## alpha-silver gallium oxide, Fe-on-Ga substitution (FeGa), 1 in 13
OFR2 results
total magnetization of the cell: 1 μB
maximum site-projected spin moment: 1.040 μB

## Co2Pt5Ni5 [C2/m, No. 12], neutral interstitial N atom (N(i)), 36-atom cell
optPBE-vdW results
remark: doubtful
total magnetization of the cell: 22.78 μB

## Ba4Ta2O9 [P63/m], Ir substituting for Ta, 1 in 4
r²SCAN results
total magnetization of the cell: 2 μB
maximum site-projected spin moment: 1.143 μB

## ordered Ge1.5SnSi0.5N4 [Pm, No. 6], Sb-on-Sn substitution (SbSn) (site 1 of 2), 1 in 4
r²SCAN results
total magnetization of the cell: 0.999 μB
maximum site-projected spin moment: 0.264 μB

## Cs3Ag2Cl3Br2 [Fmmm], Te substituting for Cl (next to 6 Cs), 1 in 9
r²SCAN+rVV10 results
total magnetization of the cell: 1 μB
maximum site-projected spin moment: 0.780 μB

## wurtzite indium nitride [P63mc, No. 186], neutral vacant In site (VIn), 36-atom cell
HSEsol results
total magnetization of the cell: 3 μB
maximum site-projected spin moment: 0.549 μB

## zinc-blende gallium phosphide [F-43m, No. 216], Se-on-Ga substitution (SeGa), 12.5% Se
AM05 results
remark: doubtful
total magnetization of the cell: 0.001 μB
maximum site-projected spin moment: 0.000 μB

## gadolinium titanate [Fd-3m, No. 227], Zr-on-Gd substitution (ZrGd), 1 in 8
r²SCAN results
total magnetization of the cell: 50 μB
maximum site-projected spin moment: 6.913 μB

## chalcopyrite AgAlS2 [I-42d], Pd substituting for Al, 1 in 8
r²SCAN results
total magnetization of the cell: 3 μB
maximum site-projected spin moment: 1.020 μB

## BaSiP2O8 [C2/m, No. 12], Br-on-O substitution (BrO) (4-fold site), 1 in 24
TASK results
total magnetization of the cell: 1.001 μB
maximum site-projected spin moment: 0.332 μB

## α-gallium oxide [R-3c, No. 167], As-on-O substitution (AsO), 1 in 24
r²SCAN results
total magnetization of the cell: 1 μB
maximum site-projected spin moment: 0.317 μB

## TlSn2Br5 [Fmmm, No. 69], In-on-Sn substitution (InSn), 1 in 8
PBEsol results
remark: doubtful: the moment doesn't fit the electron count, so bands are partly filled on this k-mesh
total magnetization of the cell: 0.500 μB
maximum site-projected spin moment: 0.157 μB

## Cu2CdSiS4 [Pmn21], Fe substituting for Cu, 1 in 8
PBEsol results
total magnetization of the cell: 3 μB
maximum site-projected spin moment: 2.445 μB

## tin dioxide [Pnma, No. 62], neutral vacant Sn site (VSn) (site 2 of 2), 48-atom cell
PBEsol results
total magnetization of the cell: 4 μB
maximum site-projected spin moment: 0.679 μB

## ordered ZnS0.625Se0.25Te0.125 [P3m1, No. 156], neutral Te antisite on the Zn site (TeZn) (site 5 of 8), 48-atom cell
PBEsol results
total magnetization of the cell: 0.059 μB
maximum site-projected spin moment: 0.015 μB

## ilmenite-type calcium stannate, Ga-on-Sn substitution (GaSn), 12.5% Ga
SCAN+rVV10 results
total magnetization of the cell: 1 μB
maximum site-projected spin moment: 0.107 μB

## Ag3SbF12 [P-1, No. 2], neutral vacant F site (VF) (site 2 of 6), 32-atom cell
HSE06 results
remark: doubtful
total magnetization of the cell: 1 μB

## ordered Ge0.5Si0.5O2 [I-4, No. 82], In-on-Si substitution (InSi), 20% In
r²SCAN results
total magnetization of the cell: 1 μB
maximum site-projected spin moment: 0.163 μB

## In2PAs [Pmm2], neutral In-on-P antisite (site 2 of 3), 32-atom cell
PBEsol results
remark: doubtful: the moment doesn't fit the electron count, so bands are partly filled on this k-mesh
total magnetization of the cell: 1.341 μB
maximum site-projected spin moment: 0.178 μB

## CuAl2AsSe2 [I-4m2, No. 119], Bi-on-Se substitution (BiSe), 1 in 10
r²SCAN results
total magnetization of the cell: 1 μB
maximum site-projected spin moment: 0.187 μB

## BaLa2O4 [Cmcm], P substituting for O (next to 2 Ba and 2 La), 6.25% P
optPBE-vdW results
total magnetization of the cell: 1.003 μB
maximum site-projected spin moment: 0.306 μB

## Ca2TeCl2 [P-3m1, No. 164], Sb-on-Te substitution (SbTe), 1 in 6
PBEsol results
remark: doubtful: the moment doesn't fit the electron count, so bands are partly filled on this k-mesh
total magnetization of the cell: 0.556 μB
maximum site-projected spin moment: 0.220 μB

## M'-yttrium tantalate [P2/c, No. 13], Sc-on-Ta substitution (ScTa), 1 in 4
PBEsol+SOC results
total magnetization of the cell: 1.998 μB
maximum site-projected spin moment: 0.510 μB
maximum magnitude of the site-projected orbital moment: 0.006 μB

## SrMg2H6 [P-31m, No. 162], Au-on-Mg substitution (AuMg), 1 in 6
r²SCAN+D4 results
total magnetization of the cell: 1 μB
maximum site-projected spin moment: 0.246 μB

## cadmium silicon phosphide [I-42d, No. 122], Na-on-Cd substitution (NaCd), 1 in 8
LDA results
remark: doubtful: the moment doesn't fit the electron count, so bands are partly filled on this k-mesh
total magnetization of the cell: 0.655 μB
maximum site-projected spin moment: 0.055 μB

## rock-salt calcium oxide, Pt-on-Ca substitution (PtCa), 1 in 16
TASK results
total magnetization of the cell: 2 μB
maximum site-projected spin moment: 1.369 μB

## lanthanum zirconate [Fd-3m, No. 227], Lu-on-Zr substitution (LuZr), 1 in 8
r²SCAN results
total magnetization of the cell: 1 μB
maximum site-projected spin moment: 0.109 μB

## magnesium orthogermanate [Imma, No. 74], Nb-on-Ge substitution (NbGe), 1 in 4
BLYP results
total magnetization of the cell: 0.924 μB
maximum site-projected spin moment: 0.725 μB

## Cs3HSe2O8 [C2/m], P substituting for O (site 2 of 3), 12.5% P
LDA results
total magnetization of the cell: 1 μB
maximum site-projected spin moment: 0.315 μB

## alpha-vanadium pentoxide, Ga-on-vanadium substitution (Ga(V)), 1 in 8
r²SCAN results
total magnetization of the cell: 2.001 μB
maximum site-projected spin moment: 1.329 μB

## Ni6ZnSn [P-6m2, No. 187], Fe-on-Ni substitution (FeNi) (site 2 of 2), 1 in 18
PBEsol results
remark: doubtful
total magnetization of the cell: 5.429 μB

## Na3InCl6 [R3], Pb substituting for Na (site 3 of 3), 1 in 9
PBEsol results
total magnetization of the cell: 1 μB
maximum site-projected spin moment: 0.376 μB